Simulation summary

1. HfF4(100), ligand transfer F* + Al(CH3)3 → CH3* + AlF(CH3)2, which hands CH3 to a top Hf atom (originally bonded to 6 F), 1.52 nm² cell: r2SCAN+rVV10 interatomic C-Hf distance in the activated complex (bond made by the reaction) 2.24 Å, interatomic Al-F distance in the activated complex (bond made by the reaction) 1.77 Å, Al-C separation at the saddle point (bond broken in the reaction) 2.74 Å, F-Hf separation at the saddle point (bond broken in the reaction) 2.13 Å, lower limit of the imaginary vibrational frequency at the transition state 66 cm⁻¹
2. amorphous HfO2 with 6.7 F/nm², ligand transfer F* + Al(CH3)3 → CH3* + AlF(CH3)2, which hands CH3 to a top Hf atom (originally bonded to 5 F and 1 O), 1.19 nm² cell: r2SCAN+rVV10 (remark: one patch of a glass that a learned potential made; the surface is metastable, as it has a lower form) interatomic C-Hf distance in the activated complex (bond made by the reaction) 2.33 Å, interatomic Al-F distance in the activated complex (bond made by the reaction) 1.79 Å, Al-C separation at the saddle point (bond broken in the reaction) 2.56 Å, F-Hf separation at the saddle point (bond broken in the reaction) 2.15 Å, lower limit of the imaginary vibrational frequency at the transition state 105 cm⁻¹